{"formula": "MoBr₄* + Si* → MoBr₃* + SiBr* on Si-terminated Mo₃Si(110) with a Si precoverage of 8.9 per nm²", "case": "surface cell area 1.35 nm²", "xc": "optB88-vdW//rev-vdW-DF2", "remark": "the same calculation in rev-vdW-DF2 missed its lab check on clean surfaces' barriers; an adsorbed state may be short-lived; only an estimate, as no saddle converged", "E_act vs. separately adsorbed reactants [eV]": 0.64}
{"formula": "reaction Ru(acac)3* + H* → Ru(acac)2* + Hacac* on Al-terminated RuAl(100) precovered with 11.2 H per nm²", "case": "1.61 nm² cell, Hacac: acetylacetone (enol), acac: acetylacetonate", "xc": "rev-vdW-DF2", "remark": "this method missed its lab check on clean surfaces' barriers; the barrier may be far too high, as the path may not begin at the reactant's lowest pose; a lower path, on which other bonds change too, may exist; only an estimate, as no saddle converged", "E_act vs. separately adsorbed reactants [eV]": 2.58}
{"formula": "reaction Hf(CH3O)(MeCp)2(CH3)* + H* → Hf(MeCp)2(CH3)* + CH3OH* on Si-terminated HfSi(210) (axes b < c < a)", "xc": "RPBE//rev-vdW-DF2", "E_act vs. separately adsorbed reactants [eV]": 1.58}
{"formula": "*H₂O + *F → *HF + *OH on Pt(111)", "xc": "RPBE//rev-vdW-DF2", "remark": "a lower minimum lies just before the saddle; the saddle is mainly another motion than the bond's breaking; the top lies below the separated reactants or products", "E_act vs. separately adsorbed reactants [eV]": 0.01}
{"formula": "the reaction ZrF4* + H* → ZrF3* + HF* on Si-terminated ZrSi2(021) (axes c < a < b)", "xc": "optB88-vdW//rev-vdW-DF2", "remark": "the same calculation in rev-vdW-DF2 missed its lab check; the path's real top is probably higher; only an estimate, as no saddle converged", "E_act vs. separately adsorbed reactants [eV]": 2.05}
{"formula": "reaction ScCl3* + SiCl3* → ScCl2* + SiCl4* on Sc/Si-terminated ScSi(010) (axes c < a < b)", "xc": "rev-vdW-DF2", "remark": "this method missed its lab check; only an estimate, as no saddle converged; a reactant or product has no intact minimum; further bonds break past the saddle", "E_act vs. separately adsorbed reactants [eV]": 4.16}
{"formula": "reaction Ti(Cp)* + H* → Ti* + CpH* on Si/Ti-terminated Ti5Si3(0001)", "xc": "rev-vdW-DF2", "remark": "this method missed its lab check; the program warned about an electronic state; the path's real top is probably higher; only an estimate, as no saddle converged", "E_act vs. separately adsorbed reactants [eV]": 2.99}
{"formula": "surface step ZrCl₄* + AlCl₂* → AlCl₃* + ZrCl₃* at the Al-terminated (110) facet of D0_23-type ZrAl₃", "xc": "optB88-vdW//rev-vdW-DF2", "remark": "the same calculation in rev-vdW-DF2 missed its lab check; close to its periodic image, so may depend on the cell's size", "E_act vs. separately adsorbed reactants [eV]": 0.53}
{"formula": "step H₂O* + Br* → HBr* + OH* on Mo₅Si₃(110) with Si termination", "xc": "optB88-vdW//rev-vdW-DF2", "remark": "the same calculation in rev-vdW-DF2 missed its lab check; the path's real top is probably higher; only an estimate, as no saddle converged", "E_act vs. separately adsorbed reactants [eV]": 0.93}
{"formula": "reaction Ni(tmeda)Cl2* + Al(CH3)3* → Ni(tmeda)Cl* + Al(CH3)3Cl* on Ni(111)", "case": "tmeda: tetramethylethylenediamine", "xc": "optB88-vdW//rev-vdW-DF2", "remark": "the same calculation in rev-vdW-DF2 missed its lab check; the path may rise further; only an estimate, as no saddle converged; the top lies below the separated reactants or products", "E_act vs. separately adsorbed reactants [eV]": -0.29}
{"formula": "the reaction Ir(CH2CHCH2)3* + O* → Ir(CH2CHCH2)2(CH2CHCH)* + OH* on Ir(211) precovered with 7.7 O per nm²", "case": "1.82 nm² cell", "xc": "rev-vdW-DF2", "remark": "this method missed its lab check on clean surfaces' barriers; a lower path, on which other bonds change too, may exist", "E_act vs. separately adsorbed reactants [eV]": 1.11}
{"formula": "reaction Ni(CH2CHCH2)(Cp)* + H* → Ni(CH2CHCH2)* + CpH* on Ni/Si-terminated NiSi(111) precovered with 2.6 H per nm²", "case": "surface cell area 1.16 nm²", "xc": "RPBE//rev-vdW-DF2", "remark": "the layer rearranges into a higher form than its reference, and a lower one may exist; DFT didn't follow the whole path", "E_act vs. separately adsorbed reactants [eV]": 0.92}